Computed values

Compound	System	Method	Remark	Transverse orbital magnetoresistance Δρ/ρ (averaged over three axes, with field times mean free path at 100 T nm) [%]	Transverse orbital magnetoresistance Δρ/ρ (averaged over three axes, with field times mean free path at 1000 T nm) [%]	Longitudinal orbital magnetoresistance Δρ/ρ (averaged over three axes, with field times mean free path at 100 T nm) [%]	Longitudinal orbital magnetoresistance Δρ/ρ (averaged over three axes, with field times mean free path at 1000 T nm) [%]
Chevrel phase Mo6InSe8	relaxed using the r2SCAN functional	HSE06 + Boltzmann transport with a constant mean free path	not checked against measurements	1.7	46	1.1	26